{"formula": "Ti_Ga with added H near the a-HfO₂/a-InGa₃Zn₂O₈ interface", "case": "3.0 Å into the a-InGa₃Zn₂O₈ from interface 1", "xc": "r2SCAN", "remark": "one site in one model; shallow levels aren't counted; includes a wider rearrangement of the stack", "thermodynamically stable charge state for all Fermi levels in the gap of amorphous InGa₃Zn₂O₈ [e]": 2}
{"formula": "O vacancy in the vicinity of the a-InGa₃Zn₂O₈/a-Al₂O₃ interface", "case": "5.2 Å into the a-Al₂O₃ from interface 1", "xc": "HSE06", "remark": "one site in one model; shallow levels aren't counted; a lower structure may be missing", "thermodynamically stable charge state for all Fermi levels in the gap of amorphous InGa₃Zn₂O₈ [e]": 2}